{"formula": "gas-phase reaction Ru(C2H5)Cp(CO)2 + SiH(OSiH3)3 → Ru(Si(OSiH3)3)Cp(CO)2 + C2H6", "case": "second reactant: a molecular model of a hydride; surface modeled: silica", "xc": "ωB97X-D3(BJ)", "Ru–C bond distance (reacting bond, first reactant) [Å]": 2.13, "Mayer bond index for the Ru-C bond that reacts in the first reactant": 0.91, "Ru Hirshfeld charge (first reactant) [e]": 0.33, "H–Si bond length (reacting bond, second reactant) [Å]": 1.47, "Mayer bond order of the reacting H-Si bond in the second reactant": 0.97}